First-principles data

According to HSEsol, ordered Mg0.75Cd0.25O (No. 221) has a calculated minimum direct energy gap of 4.375 eV.

At the DFT-PBEsol level, CsRbZrCl6 (No. 216) shows a formation enthalpy of -2.04 eV per atom.

At the DFT-PBE level, Fe3SbO7 (No. 160) shows a magnetic moment of 1.33 Bohr magnetons per atom.

At the RPBE level, LaYCr2O6 (No. 146) (at 2.5 GPa) shows a maximum local spin moment of 2.631 μ_B.